Calculated properties

cubic ZrN (zirconium mononitride) (space group Fm-3m), under uniaxial tension along [110], all other stress components relaxed | r2SCAN meta-GGA (remark: past the first instability in r2SCAN) | interatomic distance of the most elongated Zr-N neighbor pair at 37.5% strain in tension: 2.705 Å | interatomic distance of the most elongated Zr-N neighbor pair at 40% strain in tension: 2.741 Å | interatomic distance of the most elongated Zr-N neighbor pair at 42.5% strain in tension: 2.777 Å | interatomic distance of the most elongated Zr-N neighbor pair at 45% strain in tension: 2.814 Å